DFT results

Hf5ZrN5 [C2/m], interstitial F by r²SCAN => M_tot(host cell + one F atom) − M_tot(host cell) 0.00 μB
rhombohedral InGaO2 [#166], F_i center by r²SCAN => M_tot(host cell + one F atom) − M_tot(host cell) 0.00 μB